r2SCAN run on monoclinic LaLiMg11 (C2/m) finished: colour parameter L* = 89, a* coordinate in CIELAB color space = 4, CIE 1976 b* coordinate = 0.00, C*ab = 4
r2SCAN run on tetragonal Ba3O7RuZr (I4mm) finished: first-neighbor distance r(Ru–O) = 1.98 Å, first-neighbor distance r(Zr–O) = 2.06 Å, first-neighbor distance r(Ba–O) = 2.66 Å
r²SCAN+rVV10 run on C12H12Cl2CuN4O10 (P-1) finished: distance to the convex hull = 565 meV per atom, E_coh per atom = 4.48 eV/atom, ρ = 1.99 g/cm^3
r2SCAN run on cubic AlRh2Zr (Fm-3m) finished: absorption cross section per unit volume of a small sphere in water from 400 to 700 nm = 10 μm²/μm³, absorption cross section per unit volume of a small sphere in water from 700 to 1350 nm = 6.4 μm²/μm³